Simulation summary

Formula & Case & Method & Remark & Thermochemical threshold at 0 K [eV] \\
\hline
gas-phase dissociative ionization e⁻ + Mg(OMe)2 → Mg(OMe)⁺ + OCH3 + 2 e⁻ & - & PBE0-D3(BJ)//ωB97X-D3(BJ) & not checked against measurements & 11.24 \\
gas-phase dissociative ionization e⁻ + SiH3(NEtMe) → SiH2(NEtMe)⁺ + H + 2 e⁻ & - & ωB97M-V//ωB97X-D3(BJ) & not checked against measurements & 9.92 \\
gas-phase negative ion formation via e⁻ + Nb(O)H3 → Nb(O)H2⁻ + H & - & r2SCAN-D4//ωB97X-D3(BJ) & not checked against measurements & 1.43 \\
the gas-phase dissociative electron attachment e⁻ + GaMe2(OSiH3) → GaMe2⁻ + SiH3O & - & PBE0-D3(BJ)//ωB97X-D3(BJ) & not checked against measurements & 3.84 \\
gas-phase dissociative ionization e⁻ + BMe → B⁺ + CH3 + 2 e⁻ & - & r2SCAN-D4//ωB97X-D3(BJ) & not checked against measurements & 12.49 \\
gas-phase dissociative ionization e⁻ + GeH3(OtBu) → GeH3 + OtBu⁺ (rearranged) + 2 e⁻ & - & PBE0-D3(BJ)//ωB97X-D3(BJ) & not checked against measurements & 9.45 \\
gas-phase dissociative electron attachment e⁻ + nPrSH → CH3CH2CHSH + H⁻ & parent molecule: 1-propanethiol & ωB97M-V//ωB97X-D3(BJ) & not checked against measurements & 3.21 \\
the gas-phase dissociative electron attachment e⁻ + BH(NMe3) → BH⁻ + NMe3 & - & r2SCAN-D4//ωB97X-D3(BJ) & not checked against measurements; a ground state's spin is unsure & 0.74 \\
reaction SbF2(g) + e⁻ → SbF(g) + F⁻(g) & - & CCSD(T)//ωB97X-D3(BJ) & not checked against measurements & 1.16 \\
gas-phase dissociative electron attachment e⁻ + AlF3(py) → AlF2(py)⁻ + F & py: pyridine & ωB97M-V//ωB97X-D3(BJ) & not checked against measurements; a ground state's spin is unsure; spin-contaminated & 6.20 \\
gas-phase reaction e + CBrI2 → CI2 + Br⁺ + 2e & - & B2GP-PLYP-D3(BJ)//ωB97X-D3(BJ) & not checked against measurements & 14.19 \\
gas-phase reaction e + CdI2 → CdI + I⁺ + 2e & - & r2SCAN-D4//ωB97X-D3(BJ) & not checked against measurements & 13.22 \\